DFT results

tin dioxide, nanosheet
functional: rVV10
electron affinity: 5.83 eV